crystal & symmetry & functional & remark & result \\
\hline
CaPd₇Pt₂Sr₂ & R-3m, no. 166 & r2SCAN meta-GGA & - & mean Bader basin volume (Sr) 17.5 Å³; mean Bader basin volume (Ca) 13.8 Å³; mean Bader basin volume (Pd) 19.8 Å³; mean Bader basin volume (Pt) 20.8 Å³ \\
AsCrNdO & P4/nmm, no. 129 & r2SCAN meta-GGA & - & wavelength (dip in reflectance) 560 nm; reflectance (dip in reflectance) 23 % \\
LiTlPaS3 & Cmcm & r2SCAN meta-GGA & - & formation energy -1.47 eV per atom \\
BaGeMg₂Si & I4mm, no. 107 & r2SCAN meta-GGA & metallic, and in good metals electrons carry most of the heat & bulk over shear modulus 1.19; longitudinal sound speed 5.23 km/s; transverse sound speed 3.30 km/s; mean sound speed 3.63 km/s; Debye temperature 373 K; minimum lattice thermal conductivity 0.79 W/(m K) \\
Cr2WF8 & P-1 & HSE06 hybrid DFT & - & calculated band gap 2.27 eV \\
As₄Ti₃Zr & P3m1, no. 156 & r2SCAN meta-GGA & - & formation energy -1.12 eV per atom \\
Y2Pd4ZnGe3 & P-4m2 & r2SCAN meta-GGA & - & plasma frequency 4.44 eV; rms Fermi velocity 5.51 ×10⁵ m/s; resistivity times mean free path 14.2 ×10⁻¹⁶ Ω m²; lowest plasma frequency 3.37 eV; highest plasma frequency 4.89 eV; resistivity times mean free path along best axis 11.5 ×10⁻¹⁶ Ω m² \\
FO₂V & P2₁2₁2₁, no. 19 & r2SCAN meta-GGA & - & distance to the next valence band 0.00 eV \\